{"compound": "LiCr₂F₆", "space_group": "P-31c, No. 163", "method": "DFT (PBE)", "largest atom-resolved magnetic moment [μ_B]": 2.96, "saturation magnetisation μ_0M_s [T]": 0.80, "unsigned degree of spin polarisation at E_F [%]": 100, "E(lowest non-FM order) − E(FM) [meV per magnetic atom]": 34}
{"compound": "HfSnF₈", "space_group": "C2/c, No. 15", "method": "r2SCAN+rVV10", "density ρ [g/cc]": 5.84, "cohesive energy E_c [eV atom⁻¹]": 5.06}
{"compound": "ZnMnFe4O8", "space_group": "F-43m", "method": "spin-polarised G0W0@r2SCAN", "G0W0 quasiparticle energy of the lowest unoccupied d level measured from E_C (r2SCAN start) [eV]": 0.00}
{"compound": "Sc₂Ni₂GeTe", "space_group": "P-4m2, No. 115", "method": "DFT (r2SCAN)", "density ρ [g/cc]": 6.40, "energy relative to the most stable decomposition products [meV atom⁻¹]": 44, "cohesive energy E_c [eV atom⁻¹]": 4.79}
{"compound": "Na₄In₃I₁₃", "space_group": "P-43m, No. 215", "method": "DFT (PBE)", "atomic volume [Å³/atom]": 102.7}
{"compound": "MnFeVO₅", "space_group": "C2/c, No. 15", "method": "DFT (r2SCAN)", "formation energy per atom [eV atom⁻¹]": -2.14}
{"compound": "ZrCu₂P₂", "space_group": "P-3m1, No. 164", "method": "DFT (r2SCAN)", "bulk modulus B_0 [GPa]": 138}
{"compound": "fergusonite-type EuTaO₄", "method": "DFT (r2SCAN)", "remark": "the magnetic order is undecided", "largest atom-resolved magnetic moment [μ_B]": 5.95, "saturation magnetisation μ_0M_s [T]": 0.92, "E(lowest non-FM order) − E(FM) [meV per magnetic atom]": 0.0}
{"compound": "MnAsO₄", "space_group": "P2₁/c, No. 14", "method": "r2SCAN+U", "largest atom-resolved magnetic moment [μ_B]": 3.33, "saturation magnetisation μ_0M_s [T]": 0.00, "E(lowest non-FM order) − E(FM) [meV per magnetic atom]": -2.4}
{"compound": "AsTeS", "space_group": "P21/c", "method": "r2SCAN+D4", "atomic volume [Å³/atom]": 27.8}
{"compound": "ZrTi₂Nb₆", "space_group": "P-3m1, No. 164", "method": "DFT (PBE)", "modulus of rigidity [GPa]": 36, "modulus of elasticity in tension [GPa]": 98}
{"compound": "CrPt₅As", "space_group": "P4/mmm, No. 123", "method": "DFT (PBE)", "calculated band gap [eV]": 0.00}
{"compound": "ordered Ba₀.₅Sr₀.₅FeO₃", "space_group": "R-3m, No. 166", "method": "PBE+U", "largest atom-resolved magnetic moment [μ_B]": 3.54, "saturation magnetisation μ_0M_s [T]": 0.45, "unsigned degree of spin polarisation at E_F [%]": 100, "E(lowest non-FM order) − E(FM) [meV per magnetic atom]": -32}
{"compound": "NaAlVF6", "space_group": "Imma", "method": "hybrid DFT (HSE06)", "calculated minimum direct band gap [eV]": 3.54}
{"compound": "Co₂WCl₇", "space_group": "P2/c, No. 13", "method": "r2SCAN+U+rVV10", "lowest Γ-point optical vibrational wavenumber [cm^-1]": 17, "frequency of the highest optical mode at q = 0 neglecting LO–TO splitting [cm^-1]": 324}
{"compound": "Tl₂Pt₃Se₄", "space_group": "P2/m, No. 10", "method": "r2SCAN+rVV10", "magnetic moment per atom [μB/atom]": 0.00}